Compound  Space group  System  Theory  Remark  Largest single-site spin moment (m_max) [μ_B]
rubidium erbium vanadium oxide (Rb3ErV2O8)  P-3m1, #164  -1.2% equibiaxial strain in (11-20)  DFT-HSE06  not the ground state  2.957
Rb2CoF6  Fm-3m  -3.6% uniaxial strain along [001], other dimensions held  DFT-HSE06  -  1.004